First-principles data

We ran the study of adsorption in BEEF-vdW (on RPBE's structures) on the (110) face of tetragonal Al$_{3}$Co$_{4}$Si in No. 123 and found that its σ(E$_{ads}$) of COOH from the BEEF-vdW ensemble is 0.21 eV, its BEEF-vdW error estimate for the adsorption energy of COOH relative to that of HCOO is 0.18 eV and its σ(E$_{ads}$) of HCOO from the BEEF-vdW ensemble is 0.29 eV.